Simulation summary

Compound & System & Theory & Remark & Result \\
\hline
a 3-atom Cu cluster on bare Si(100), with buckled dimers (p(2×2)) & lowest form found, unreacted with the surface & DFT (PBEsol) & the same calculation in r2SCAN+rVV10 missed its lab check; may include a change of the surface itself; an atom lies within the surface; includes the cost of raising sunken adatoms to the surface; the intact adatom is only metastable & binding energy per atom against isolated adatoms (positive if bound) -0.25 eV; energy to detach one atom as an isolated adatom 0.01 eV \\
a 4-atom Ta cluster on monolayer WS2 & lowest form found, unreacted with the surface & rev-vdW-DF2 & the same calculation in r2SCAN+rVV10 missed its lab check; the intact adatom is only metastable; rests on an intact structure that is metastable against reacting with the surface & binding energy per atom against isolated adatoms (positive if bound) 2.97 eV; energy to detach one atom as an isolated adatom 4.26 eV \\
a 2-atom Cu cluster on TiN(111), with a full layer of F in the places of the next N & lowest form found, unreacted with the surface & RPBE & the same calculation in r2SCAN+rVV10 missed its lab check; the intact adatom is only metastable; an idealized termination & binding energy per atom against isolated adatoms (positive if bound) 1.03 eV; energy to detach one atom as an isolated adatom 2.07 eV \\
Mo_6 cluster on the clean m-ZrO$_{2}$(-111) surface & best structure from the search, no reaction with the substrate & DFT (PBEsol) & the same calculation in r2SCAN+rVV10 missed its lab check; rests on an intact structure that is metastable against reacting with the surface & binding energy per atom against isolated adatoms (positive if bound) 2.73 eV; energy to detach one atom as an isolated adatom 3.57 eV \\
a 6-atom Re cluster on monolayer MoTe2 & lowest form found, unreacted with the surface & DFT (PBEsol) & the same calculation in r2SCAN+rVV10 missed its lab check; an atom lies within the surface; includes the cost of raising sunken adatoms to the surface; rests on an intact structure that is metastable against reacting with the surface & binding energy per atom against isolated adatoms (positive if bound) 0.37 eV; energy to detach one atom as an isolated adatom 2.14 eV \\
adsorbed indium cluster of 4 atoms on clean GaAs(110) & best structure from the search, no reaction with the substrate & r2SCAN+rVV10 & this method missed its lab check; the flat form isn't level & binding energy per atom against isolated adatoms (positive if bound) 0.28 eV; energy to detach one atom as an isolated adatom 0.44 eV; binding energy per atom against free atoms (positive if bound) 2.35 eV; energy to split into adsorbed clusters of 2 and 2 atoms 0.62 eV \\
a 3-atom In cluster on bare β-Si3N4(0001) & lowest form found, unreacted with the surface & rev-vdW-DF2 & the same calculation in r2SCAN+rVV10 missed its lab check; the surface is metastable, as it has a lower form & binding energy per atom against isolated adatoms (positive if bound) 0.03 eV; energy to detach one atom as an isolated adatom -0.46 eV; binding energy per atom against free atoms (positive if bound) 2.92 eV \\
2-atom antimony cluster on the (111) surface of platinum & best structure from the search, no reaction with the substrate & DFT (PBEsol) & the same calculation in r2SCAN+rVV10 missed its lab check & binding energy per atom against isolated adatoms (positive if bound) -0.22 eV; energy to detach one atom as an isolated adatom -0.44 eV; binding energy per atom against free atoms (positive if bound) 4.92 eV \\
a 6-atom Ta cluster on α-cristobalite SiO2(101) with 2.4 OSiMe3 and 2.4 OH per nm² & lowest form found, unreacted with the surface & DFT (PBEsol) & the same calculation in r2SCAN+rVV10 missed its lab check; an atom lies within the surface; may include a change of the surface itself; rests on an intact structure that is metastable against reacting with the surface & binding energy per atom against isolated adatoms (positive if bound) 4.98 eV; energy to detach one atom as an isolated adatom 6.03 eV \\
3-atom Mg cluster on bare C54-TiSi$_{2}$(001) & best structure from the search, no reaction with the substrate & RPBE & the same calculation in r2SCAN+rVV10 missed its lab check; rests on an intact structure that is metastable against reacting with the surface; the thin slab distorts; the surface is metastable, as it has a lower form & binding energy per atom against isolated adatoms (positive if bound) 0.40 eV; energy to detach one atom as an isolated adatom 0.77 eV; energy per atom relative to the bulk metal 0.23 eV; binding energy per atom against free atoms (positive if bound) 1.10 eV \\
a 2-atom Sn cluster on θ-TaN(0001), with a full layer of NH in the places of the next N & lowest form found, unreacted with the surface & r2SCAN+rVV10 & this method missed its lab check; the program warned about an electronic state; the slab's magnetism may be an artefact; an idealized termination & binding energy per atom against isolated adatoms (positive if bound) -0.51 eV; energy to detach one atom as an isolated adatom -1.01 eV; binding energy per atom against free atoms (positive if bound) 2.33 eV \\
a 6-atom Mg cluster on bare rutile TiO2(110) & lowest form found, unreacted with the surface & DFT (PBEsol) & the same calculation in r2SCAN+rVV10 missed its lab check; a larger cell may hold a lower, longer shape; rests on an intact structure that is metastable against reacting with the surface; depends on the slab's thickness & binding energy per atom against isolated adatoms (positive if bound) -0.37 eV; energy to detach one atom as an isolated adatom -0.84 eV; energy per atom relative to the bulk metal -0.25 eV; binding energy per atom against free atoms (positive if bound) 1.97 eV; energy to split into adsorbed clusters of 4 and 2 atoms -1.45 eV; energy to split into adsorbed clusters of 3 and 3 atoms -1.42 eV \\
supported In_4 cluster on 1L SnS$_{2}$ (1T polytype) & best structure from the search, no reaction with the substrate & HSE06+D3(BJ)//r2SCAN+rVV10 & the same calculation in r2SCAN+rVV10 missed its lab check; the program warned about an electronic state & binding energy per atom against isolated adatoms (positive if bound) -0.09 eV; binding energy per atom against free atoms (positive if bound) 2.25 eV; energy to split into adsorbed clusters of 2 and 2 atoms 0.12 eV \\
Pd_6 on W(110)-(2×1)-O (0.5 ML, threefold hollow sites) & best structure from the search, no reaction with the substrate & DFT (PBEsol) & the same calculation in r2SCAN+rVV10 missed its lab check; a larger cell may hold a lower, longer shape; the flat form isn't level & binding energy per atom against isolated adatoms (positive if bound) -0.22 eV; energy per atom relative to the bulk metal 0.46 eV; binding energy per atom against free atoms (positive if bound) 3.98 eV \\
4-atom Co cluster on hydroxylated monoclinic HfO$_{2}$(-111), with 2.3 terminal OH and 2.3 bridging OH per nm² & best structure from the search, no reaction with the substrate & HSE06+D3(BJ)//r2SCAN+rVV10 & the same calculation in r2SCAN+rVV10 missed its lab check & binding energy per atom against isolated adatoms (positive if bound) 0.94 eV; binding energy per atom against free atoms (positive if bound) 2.26 eV; energy to split into adsorbed clusters of 2 and 2 atoms 0.89 eV \\
adsorbed ruthenium cluster of 4 atoms on clean GaN(10-10) & best structure from the search, no reaction with the substrate & DFT (PBEsol) & the same calculation in r2SCAN+rVV10 missed its lab check; the intact adatom is only metastable; a larger cell may hold a lower, longer shape & binding energy per atom against isolated adatoms (positive if bound) 1.65 eV; energy to detach one atom as an isolated adatom 3.06 eV \\
2-atom Ir cluster on H-covered Ge(100)-(2×1), each dimer atom bearing one H & most stable structure found, including reactions with the surface & r2SCAN+rVV10 & this method missed its lab check; it reacts with the surface, and a lower structure may well be missing & binding energy per atom against isolated adatoms (positive if bound) 0.63 eV; energy per atom relative to the bulk metal 1.30 eV \\
adsorbed cobalt cluster of 3 atoms on clean RuAl(110) & best structure from the search, no reaction with the substrate & r2SCAN+rVV10 & this method missed its lab check; the program warned about an electronic state; the slab's magnetism may be an artefact & binding energy per atom against isolated adatoms (positive if bound) 0.15 eV; energy to detach one atom as an isolated adatom 0.49 eV; binding energy per atom against free atoms (positive if bound) 4.15 eV \\
adsorbed magnesium cluster of 4 atoms on clean TaC(100) & best structure from the search, no reaction with the substrate & RPBE & the same calculation in r2SCAN+rVV10 missed its lab check & binding energy per atom against isolated adatoms (positive if bound) 0.57 eV; energy to detach one atom as an isolated adatom 0.89 eV; energy per atom relative to the bulk metal 0.10 eV; binding energy per atom against free atoms (positive if bound) 1.23 eV; energy to split into adsorbed clusters of 2 and 2 atoms 1.01 eV \\
adsorbed magnesium cluster of 4 atoms on clean NiAl(110) & best structure from the search, no reaction with the substrate & RPBE & the same calculation in r2SCAN+rVV10 missed its lab check & binding energy per atom against isolated adatoms (positive if bound) 0.08 eV; energy to detach one atom as an isolated adatom 0.18 eV; energy per atom relative to the bulk metal -0.10 eV; binding energy per atom against free atoms (positive if bound) 1.44 eV; energy to split into adsorbed clusters of 2 and 2 atoms 0.29 eV \\
adsorbed palladium cluster of 2 atoms on clean TiC(100) & best structure from the search, no reaction with the substrate & DFT (PBEsol) & the same calculation in r2SCAN+rVV10 missed its lab check & binding energy per atom against isolated adatoms (positive if bound) 0.23 eV; energy to detach one atom as an isolated adatom 0.47 eV; energy per atom relative to the bulk metal 0.63 eV; binding energy per atom against free atoms (positive if bound) 3.82 eV \\
a 3-atom Nb cluster on Co(0001) & lowest form found, unreacted with the surface & r2SCAN+rVV10 & this method missed its lab check & binding energy per atom against isolated adatoms (positive if bound) 0.15 eV; energy to detach one atom as an isolated adatom 0.69 eV; energy per atom relative to the bulk metal 1.10 eV; binding energy per atom against free atoms (positive if bound) 5.66 eV \\
Nb5 cluster adsorbed on graphene & best structure from the search, no reaction with the substrate & DFT (PBEsol) & the same calculation in r2SCAN+rVV10 missed its lab check & binding energy per atom against isolated adatoms (positive if bound) 3.05 eV; energy to detach one atom as an isolated adatom 4.42 eV; energy per atom relative to the bulk metal 2.66 eV; energy to split into adsorbed clusters of 3 and 2 atoms 4.84 eV \\
supported Sb_6 cluster on SiC(0001) (4H polytype, one terminal H on every top Si site) & best structure from the search, no reaction with the substrate & HSE06+D3(BJ)//r2SCAN+rVV10 & the same calculation in r2SCAN+rVV10 missed its lab check; rests on an intact structure that is metastable against reacting with the surface & binding energy per atom against isolated adatoms (positive if bound) 2.18 eV \\
Cu_4 cluster on the clean m-WO$_{3}$(001) surface & best structure from the search, no reaction with the substrate & DFT (PBEsol) & the same calculation in r2SCAN+rVV10 missed its lab check; the flat form isn't level & binding energy per atom against isolated adatoms (positive if bound) -0.41 eV; energy to detach one atom as an isolated adatom -0.31 eV; energy per atom relative to the bulk metal 0.95 eV; binding energy per atom against free atoms (positive if bound) 3.13 eV; energy to split into adsorbed clusters of 2 and 2 atoms 0.07 eV \\
a 5-atom Bi cluster on Mo(110), with half a layer of O in threefold hollows (2×1) & lowest form found, unreacted with the surface & RPBE & the same calculation in r2SCAN+rVV10 missed its lab check; a larger cell may hold a lower, longer shape; rests on an intact structure that is metastable against reacting with the surface; a cluster changed between flat and heaped in this method; the flat form isn't level & binding energy per atom against isolated adatoms (positive if bound) -0.11 eV; energy to detach one atom as an isolated adatom -0.02 eV; binding energy per atom against free atoms (positive if bound) 2.13 eV; energy to split into adsorbed clusters of 3 and 2 atoms -0.39 eV \\
supported Mg_5 cluster on 1L HfS$_{2}$ (1T polytype) & best structure from the search, no reaction with the substrate & rev-vdW-DF2 & the same calculation in r2SCAN+rVV10 missed its lab check & binding energy per atom against isolated adatoms (positive if bound) -0.13 eV; energy to detach one atom as an isolated adatom 0.08 eV; energy per atom relative to the bulk metal 0.16 eV; binding energy per atom against free atoms (positive if bound) 1.21 eV; energy to split into adsorbed clusters of 3 and 2 atoms 0.10 eV \\
adsorbed magnesium cluster of 2 atoms on clean MgO(100) & best structure from the search, no reaction with the substrate & rev-vdW-DF2 & the same calculation in r2SCAN+rVV10 missed its lab check & binding energy per atom against isolated adatoms (positive if bound) 0.00 eV; energy to detach one atom as an isolated adatom -0.01 eV; energy per atom relative to the bulk metal 1.01 eV; binding energy per atom against free atoms (positive if bound) 0.36 eV \\
adsorbed niobium cluster of 2 atoms on clean InP(110) & most stable structure found, including reactions with the surface & r2SCAN+rVV10 & this method missed its lab check; may include a change of the surface itself; an atom lies within the surface; the lowest form lies wholly beneath the top layer; it reacts with the surface, and a lower structure may well be missing & binding energy per atom against isolated adatoms (positive if bound) 0.23 eV \\
cluster of 2 Ti atoms on a MoS$_{2}$ monolayer & best structure from the search, no reaction with the substrate & HSE06+D3(BJ)//r2SCAN+rVV10 & the same calculation in r2SCAN+rVV10 missed its lab check; the intact adatom is only metastable; rests on an intact structure that is metastable against reacting with the surface & binding energy per atom against isolated adatoms (positive if bound) 0.44 eV; energy to detach one atom as an isolated adatom 0.87 eV \\
3-atom manganese cluster on the (110) surface of tantalum & best structure from the search, no reaction with the substrate & DFT (PBEsol) & the same calculation in r2SCAN+rVV10 missed its lab check & binding energy per atom against isolated adatoms (positive if bound) 0.17 eV; energy to detach one atom as an isolated adatom 0.32 eV; binding energy per atom against free atoms (positive if bound) 3.98 eV \\
cluster of 6 Zn atoms on a MoSe$_{2}$ monolayer & best structure from the search, no reaction with the substrate & r2SCAN+rVV10 & this method missed its lab check; a larger cell may hold a lower, longer shape & binding energy per atom against isolated adatoms (positive if bound) 0.42 eV; energy to detach one atom as an isolated adatom 0.77 eV; energy per atom relative to the bulk metal 1.07 eV; binding energy per atom against free atoms (positive if bound) 0.62 eV; energy to split into adsorbed clusters of 4 and 2 atoms 1.02 eV; energy to split into adsorbed clusters of 3 and 3 atoms 0.90 eV \\